First-principles data

- zinc-blende SiGe (space group F-43m), interstitial Zn, an ordered alloy, charge +1, spin 1/2, about Td symmetry: PBEsol on HSE06 geometries (remark: another electronic state than HSE06's; not a gapped ground state in this method) total spin-up minus spin-down population of the Ge atoms 0.51 electrons, total spin-up minus spin-down population of the Si atoms 0.50 electrons, total spin-up minus spin-down population of the Zn atoms 0.00 electrons
- diamond-cubic Ge (space group Fd-3m), Mg on Ge's site, at the measured lattice, charge -1, spin 1/2, about Cs symmetry: r²SCAN on HSE06 geometries (remark: not fully relaxed; probably depends on the cell's size; sensitive to the k-mesh) total spin-up minus spin-down population of the Ge atoms 0.94 electrons, total spin-up minus spin-down population of the Mg atoms 0.06 electrons
- α-quartz GeO2 (space group P3_121), nitrogen at the oxygen position adjacent to yttrium at the germanium position, charge +1, spin 1/2, about C1 symmetry: PBEsol on HSE06 geometries (remark: a lower, rearranged state exists) total spin-up minus spin-down population of the Ge atoms 0.01 electrons, total spin-up minus spin-down population of the N atoms 0.63 electrons, total spin-up minus spin-down population of the O atoms 0.35 electrons, total spin-up minus spin-down population of the Y atoms 0.01 electrons